## Am2O2Br (C2/m)
HSE06 results
calculated band gap: 0.30 eV